DFT results

hybrid DFT (HSE06) run on HfZrO4 in Cmmm, Sb on Hf's site finished: shortest Sb–O bond length, q = +1 = 2.00 Å, off-center distance of the Sb dopant, charge state +1 = 0.00 Å, shortest Sb–O bond length, q = -1 = 2.18 Å, off-center distance of the Sb dopant, charge state -1 = 0.02 Å